With r2SCAN-D4//PBE0-D3(BJ), we obtain for the gas-phase reaction Ca(iPr-amd)2 + H2O → Ca(OH)(iPr-amd) + HiPr-amd (iPr-amd: N,N'-diisopropylacetamidinato) (remark: not checked against measurements) a ΔH_298K for the reaction of 37.7 kJ/mol.